- Ag at the [001] Σ13 (510) symmetric tilt grain boundary in bcc Mo, solute coverage of one atom per 0.76 nm²: r²SCAN (remark: not checked against measurements) free-surface segregation energy from a substitutional site in bulk Mo (negative if bound) (solute at its most stable site on either fracture surface) -2.73 eV